Simulation summary

Formula & Space group & Method & Result \\
\hline
SrLa6OsI12 & R-3 & r2SCAN+rVV10 & formation enthalpy -1.6 eV/atom \\
Nb2Cr3Si & #194 & DFT-r2SCAN & mean Bader effective charge Q_B of Nb 0.81 e; mean Bader effective charge Q_B of Cr -0.16 e; mean Bader effective charge Q_B of Si -1.14 e \\
TaMnIrAl & #216 & DFT-HSE06 & computed minimum vertical gap between the valence and conduction bands 1.50 eV; computed band gap including spin-orbit coupling 0.96 eV; computed smallest direct gap including spin–orbit coupling (SOC) 1.38 eV \\
LiBiF4 & #88 & GW (G₀W₀@r2SCAN) & computed energy gap 7.9 eV \\
gamma-Cu3SbS3 & - & DFT-r2SCAN & centre of gravity of the occupied S 3p states with respect to the top of the valence band -4.16 eV \\
Ba2FeTiO6 & #225 & r2SCAN+U & number of 5p electrons per barium atom in filled states 5.9; centre of gravity of the occupied Ba 5p states with respect to the top of the valence band -10.01 eV; number of 3d electrons per iron atom in filled states 5.6; centre of gravity of the occupied Fe 3d states with respect to the top of the valence band -5.72 eV; number of 3d electrons per titanium atom in filled states 2.0; centre of gravity of the occupied Ti 3d states with respect to the top of the valence band -2.96 eV \\
PtCuAl & #12 & DFT-r2SCAN & formation enthalpy -0.7 eV/atom \\
Rb2S3 & #36 & r2SCAN + spin-orbit coupling & spin-orbit-induced spin splitting in the valence band 6 meV; energy separation of the spin-split conduction bands 0.00 meV \\
Sr6RhAg2 & #14 & DFT-r2SCAN & maximum ρλ over the transport axes 66.2 ×10⁻¹⁶ Ω m² \\
Fr2Cu2VTe4 & C222 & r2SCAN+rVV10 & NN V–Te separation 2.58 Å; NN Cu–Te separation 2.60 Å; NN Fr–Te separation 3.91 Å \\
Pd2AuAs & #63 & DFT-r2SCAN & DOS(E_F) 0.27 per eV per atom \\
MgC2O4·2H2O & #70 & r2SCAN+rVV10 & energy separation between the two highest valence bands 0.00 eV \\